Relaxed structures from a DFT study of these cases, among others:
- the reaction CdCl* + F* + HCl(g) → CdCl2* + HF(g) at a top Cd atom (originally bonded to 7 F) on CdF2(111)
- the reaction CdCl2* → Cd vacancy + CdCl2(g) at a top Cd atom (originally bonded to 7 F) on CdF2(111)
- the reaction Cd* + 2 F* → Cd vacancy + CdF2(g) at a top Cd atom (originally bonded to 7 F) on CdF2(111)
- the reaction Cd* + 2 F* + 2 HCl(g) → Cd vacancy + CdCl2(g) + 2 HF(g) at a top Cd atom (originally bonded to 7 F) on CdF2(111)
- the etch reaction CdF2(s) + 2 HCl(g) → CdCl2(g) + 2 HF(g) of bulk CdF2 (Fm-3m)
- the reaction CdCl* + F* + SiCl4(g) → CdCl2* + SiFCl3(g) at a top Cd atom (originally bonded to 7 F) on CdF2(111)
- the reaction Cd* + 2 F* + 2 SiCl4(g) → Cd vacancy + CdCl2(g) + 2 SiFCl3(g) at a top Cd atom (originally bonded to 7 F) on CdF2(111)
- a top Cd atom (originally bonded to 7 F) carrying 1 Cl (the surface has 1 F fewer) on CdF2(111)

They can include metastable forms and reference structures, such as a clean host or a free molecule. Learned potentials proposed many of the starting structures, and made any amorphous part.

A slab (Cd36Cl2F70), relaxed in r2SCAN+rVV10 with the first 24 atoms held:
108
Lattice="13.1402 0 0 6.5701 11.3798 0 0 0 27.5" pbc="T T F"
F 0 -0.001 6.001
F 6.57 0 6.001
F 3.285 1.897 6.001
F 9.856 1.896 6
F 6.569 3.794 6.001
F 13.14 3.795 6.001
F 3.284 5.689 6.001
F 9.854 5.689 6.001
F 6.571 7.588 6.001
F 13.14 7.586 6.001
F 9.855 9.484 6
F 16.425 9.484 6.001
Cd 2.191 0 6.79
Cd 8.761 0 6.79
Cd 5.476 1.897 6.79
Cd 12.045 1.897 6.79
Cd 2.19 3.793 6.79
Cd 8.761 3.793 6.791
Cd 5.476 5.689 6.791
Cd 12.046 5.69 6.79
Cd 8.76 7.586 6.79
Cd 15.331 7.586 6.79
Cd 5.476 9.483 6.79
Cd 12.046 9.483 6.789
F 4.383 -0.001 7.564
F 10.951 0.001 7.563
F 7.666 1.895 7.564
F 14.236 1.901 7.567
F 4.377 3.799 7.575
F 10.948 3.794 7.564
F 7.659 5.688 7.569
F 14.238 5.685 7.57
F 4.384 7.583 7.568
F 10.949 7.585 7.562
F 7.67 9.487 7.566
F 14.236 9.479 7.561
F 2.195 0.015 9.116
F 5.471 1.904 9.113
F 12.048 1.901 9.113
F 2.194 3.794 9.132
F 8.747 3.795 9.116
F 5.471 5.688 9.133
F 12.043 5.687 9.114
F 8.755 7.583 9.112
F 15.335 7.578 9.113
F 5.479 9.483 9.11
F 12.051 9.475 9.11
F 15.334 11.372 9.111
Cd 4.385 0 9.884
Cd 10.953 0 9.883
Cd 1.099 1.905 9.902
Cd 7.662 1.893 9.884
Cd 4.377 3.798 9.92
Cd 10.942 3.792 9.883
Cd 7.655 5.691 9.903
Cd 14.234 5.684 9.9
Cd 4.385 7.586 9.899
Cd 10.95 7.584 9.883
Cd 7.67 9.49 9.883
Cd 14.239 9.476 9.884
F 6.571 -0.001 10.652
F 13.143 0.008 10.664
F 3.303 1.896 10.696
F 9.852 1.898 10.654
F 6.562 3.781 10.695
F 13.125 3.795 10.681
F 9.846 5.689 10.665
F 16.418 5.701 10.7
F 6.574 7.602 10.68
F 13.149 7.574 10.667
F 9.855 9.486 10.651
F 16.433 9.472 10.666
F 10.945 0.002 12.191
F 1.105 1.914 12.218
F 7.674 1.873 12.207
F 10.927 3.79 12.205
F 7.64 5.694 12.219
F 14.227 5.666 12.237
F 4.405 7.582 12.237
F 10.951 7.592 12.189
F 7.68 9.505 12.205
F 14.237 9.487 12.194
F 10.965 11.355 12.208
F 4.364 3.823 12.261
Cd 13.147 0.023 12.988
Cd 3.322 1.839 13.016
Cd 9.849 1.879 12.99
Cd 6.599 3.735 13.017
Cd 13.053 3.79 13.013
Cd 9.83 5.695 12.988
Cd 16.39 5.753 13.032
Cd 13.126 7.586 12.99
Cd 6.617 7.662 13.011
Cd 9.875 9.48 12.989
Cd 16.434 9.495 12.99
Cd 13.158 11.35 12.99
F 5.506 1.843 13.768
F 12.011 1.875 13.769
F 8.778 3.775 13.772
F 11.995 5.714 13.766
F 8.8 7.608 13.769
F 15.3 7.64 13.767
F 12.058 9.47 13.787
F 18.622 9.537 13.772
F 8.771 11.353 13.769
F 15.338 11.369 13.784
Cl 15.276 3.758 14.433
Cl 5.534 5.722 14.433

A molecule (CdCl2), relaxed in r2SCAN+rVV10:
3
CdCl2
Cd 0 0 0
Cl 2.144 -0.312 0.646
Cl -2.144 0.312 -0.646
